P on N's site at the perfect basal screw dislocation in GaN (space group P63mc) (Burgers vector 1/3⟨11-20⟩, line along ⟨11-20⟩, core structure: shuffle set, in the middle of a six-membered ring, one defect per 12.7 Å of line) was studied in r2SCAN meta-GGA, where its d$_{NN}$(P) at the dislocation core, q = 0 equals 2.26 Å, its Löwdin Q(P), core site, charge state 0 equals -0.22 e, its distance of the lowest-energy site from the dislocation core centre, charge state 0 equals 1.4 Å and its Voronoi excess volume, before segregation, of its most favourable core site at charge 0 equals 3.2 %.